DFT results

Formula & Symmetry & Case & Theory & Remark & Result \\
\hline
a-In–Ga–Zn–O with cation ratio In:Ga:Zn = 4:1:1 & - & O atom (neighbours Zn at 1.91 Å (which has 4 O), In at 2.06 Å (5 O), In at 2.19 Å (4 O); 3.68 Å from the defect) at an O vacancy holding one H (charge -1; as H on metal; the missing O was bonded to 3 In and 1 Zn; nearest metals In at 1.9 Å, Zn at 2.2 Å, In at 2.3 Å, In at 2.5 Å and Ga at 3.2 Å) & r²SCAN ΔSCF & not checked against measurements; a learned potential made the glass; it may ionize in a larger cell; metals trap two of the electrons, and in HSE06 such forms are almost never as stable as charge +1; without the cell's charged background, about 0.2 eV higher per unit of positive charge & O 1s core-level shift (CLS) from the mean O binding energy in the pristine film -0.92 eV \\
all-amorphous Al$_2$O$_3$-on-InGa$_3$Zn$_2$O$_8$ stack & - & O atom (bonded to 1 O at 1.45 Å, 1 Ga at 1.97 Å and 1 In at 2.23 Å; 3.3 Å from the defect's centre; 3.2 Å into the amorphous InGa3Zn2O8 from the interface) at a Ga vacancy with added H (charge 0; 1.5 Å into the amorphous InGa3Zn2O8 from the interface) in a stack & HSE06 ΔSCF & atoms' shifts narrowly missed their lab check; one small model of the interface; includes a wider rearrangement of the stack; atoms move off their sites & O 1s core-level shift relative to the same atom in the defect-free structure 2.27 eV \\
(101)-oriented α-cristobalite SiO$_2$ with a single-silanol surface concentration of 4.9 × 10¹⁴ cm⁻² & - & O atom (in C8H24GeO2SbSi2; bonded to C and Ge; accepting an H bond from O; one of 2 alike) of the adsorbed product of the step O-Ge(OMe)3* + Sb(SiMe3)3 → O-Ge(OMe)2(Sb(SiMe3)2)* + SiMe3(OMe) (earlier: Ge(OMe)4 binds at O-H and loses OMe as MeOH), surface concentration Γ = 0.61 nm⁻² & HSE06 ΔSCF on r²SCAN+rVV10 geometries & not checked against measurements; the product may have lower forms; less sure, as electrons probably drifted into a level that the hole pulls down & core-level O 1s binding-energy shift (relative to O bonded to C and Ge in gaseous Ge(OMe)4) -0.27 eV \\
all-amorphous HfO$_2$-on-InGaZn$_4$O$_7$ stack & - & O atom (bonded to 1 H at 0.98 Å, 1 Ga at 1.99 Å and 1 In at 2.20 Å; bonded to the added H; 5.3 Å into the amorphous InGaZn4O7 from the interface) at Al on Zn's site with added H (charge +2; 3.6 Å into the amorphous InGaZn4O7 from the interface) in a stack & PBEsol ΔSCF on HSE06 geometries & atoms' shifts narrowly missed their lab check; one small model of the interface & O 1s core-level shift relative to the same atom in the defect-free structure 2.12 eV; contribution of initial-state effects to the oxygen 1s XPS shift compared with the same atom without the defect 1.53 eV; final-state (screening) contribution to the O 1s binding energy shift relative to the same atom in the defect-free structure 0.59 eV \\
amorphous Ga-Zn oxide (Ga:Zn = 5:1) & - & O atom (neighbours Ga at 1.89 Å (which has 4 O), Ga at 1.93 Å (4 O), Ga at 2.07 Å (4 O); 3.15 Å from the defect) at an O vacancy (charge +2; the missing O was bonded to 2 Ga and 2 Zn; nearest metals Ga at 2.2 Å, Ga at 2.4 Å, Zn at 2.5 Å, Zn at 2.8 Å and Ga at 3.4 Å) & LAK ΔSCF on r²SCAN geometries & not checked against measurements; a learned potential made the glass; without the cell's charged background, about 0.2 eV higher per unit of positive charge & O 1s core-level shift (CLS) from the mean O binding energy in the pristine film 0.91 eV \\
all-amorphous ZrO$_2$-on-Al$_2$O$_3$ stack & - & O atom (bonded to 2 Al at 1.74 Å and 1 Zr at 2.50 Å; 1.7 Å from the defect's centre; 1.8 Å into the amorphous Al2O3 from the interface) at an O vacancy (charge +2; 3.0 Å into the amorphous Al2O3 from the interface) in a stack & PBEsol ΔSCF on HSE06 geometries & atoms' shifts narrowly missed their lab check; one small model of the interface; includes a wider rearrangement of the stack; includes this model's interface dipole & O 1s core-level shift with respect to the mean binding energy in the interior of a-ZrO$_2$ without the defect 0.84 eV; initial-state component of the O 1s binding-energy shift, referenced to the average peak position inside the pristine a-ZrO$_2$ 0.00 eV; final-state contribution to the O 1s core-level shift relative to the mean line inside defect-free amorphous ZrO$_2$ 0.84 eV \\
tetragonal STO & #140 & Al-for-Ti substitution complexed with a Mg-for-Ti substitution, charge -1, atom: O with 1 O at 1.54 Å, 1 Al at 1.87 Å and 2 Sr at 2.45 to 2.46 Å, 1.9 Å from the defect & PBEsol ΔSCF on r²SCAN geometries & such values missed their lab check; less sure, as charge may have moved towards the hole & O 1s XPS chemical shift vs. the equivalent site in the defect-free crystal 2.27 eV; O 1s BE shift referenced to the mean over O sites in the pristine host 2.28 eV \\
amorphous In-Ga oxide (In:Ga = 1:1) & - & O atom (of a hydroxyl; neighbours Ga at 1.87 Å (which has 4 O), Ga at 1.94 Å (5 O); H at 0.997 Å; 1.0 Å from the defect) at an O vacancy holding two H (charge +2; as one H on metal and a hydroxyl; the missing O was bonded to 3 Ga; nearest metals Ga at 1.9 Å, Ga at 2.0 Å, Ga at 2.4 Å, In at 3.3 Å and Ga at 3.3 Å) & HSE06 ΔSCF on r²SCAN geometries & a learned potential made the glass; without the cell's charged background, about 0.2 eV higher per unit of positive charge & O 1s core-level shift (CLS) from the mean O binding energy in the pristine film 1.68 eV \\
amorphous indium gallium oxide with an atomic In:Ga ratio of 1:5 & - & O atom (neighbours Ga at 1.85 Å (which has 4 O), Ga at 1.88 Å (4 O), Ga at 1.97 Å (4 O); 2.48 Å from the defect) at an O vacancy (charge +2; the missing O was bonded to 4 Ga; nearest metals Ga at 2.1 Å, Ga at 2.3 Å, Ga at 2.4 Å, Ga at 2.7 Å and Ga at 3.1 Å) & HSE06 ΔSCF on r²SCAN geometries & not checked against measurements; a learned potential made the glass; includes a lasting rearrangement of the glass; without the cell's charged background, about 0.2 eV higher per unit of positive charge & O 1s core-level shift (CLS) from the mean O binding energy in the pristine film 0.83 eV \\
a-In–Ga–Zn–O with cation ratio In:Ga:Zn = 2:1:3 & - & O atom (neighbours Zn at 1.94 Å (which has 3 O), Zn at 1.97 Å (3 O), Zn at 2.01 Å (4 O), Zn at 2.06 Å (4 O); 3.24 Å from the defect) at an O vacancy (charge 0; the missing O was bonded to 2 In and 2 Zn; nearest metals In at 1.3 Å, Zn at 2.1 Å, In at 2.4 Å, Zn at 3.1 Å and Zn at 3.1 Å) & LAK ΔSCF on r²SCAN geometries & not checked against measurements; a learned potential made the glass & O 1s core-level shift (CLS) from the mean O binding energy in the pristine film 0.37 eV \\
all-amorphous HfO$_2$-on-InGa$_3$Zn$_2$O$_8$ stack & - & O atom (bonded to 1 H at 0.97 Å, 1 Zn at 2.00 Å, 1 In at 2.13 Å and 1 Hf at 2.37 Å; bonded to the added H; 0.1 Å into the amorphous InGa3Zn2O8 from the interface) at a Ga vacancy with added 3 H (charge +3; spin moment 1 μB; 2.4 Å into the amorphous InGa3Zn2O8 from the interface) in a stack & r²SCAN ΔSCF on HSE06 geometries & atoms' shifts narrowly missed their lab check; one small model of the interface; the mean of any spin-split line; includes a wider rearrangement of the stack; an unsure alignment; atoms move off their sites & O 1s core-level shift with respect to the mean binding energy in the interior of a-InGa$_3$Zn$_2$O$_8$ without the defect 1.99 eV \\
amorphous InGaZnO4 with 6.9 OH per nm² & - & O atom (in C4H13HfN2O; bonded to H and Hf; accepting an H bond from O) of the adsorbed product of the step O-Hf(NMe2)3* + H2O → O-Hf(NMe2)2(OH)* + HNMe2 (earlier: Hf(NMe2)4 binds at O-H and loses NMe2 as HNMe2), coverage 0.86 per nm² & PBEsol ΔSCF on r²SCAN+rVV10 geometries & not checked against measurements; one small patch, and a learned potential made the glass; the surface is metastable, as it has a lower form; the product may have lower forms & O 1s CLS relative to O coordinated to 2 H in an isolated H$_2$O molecule -3.81 eV \\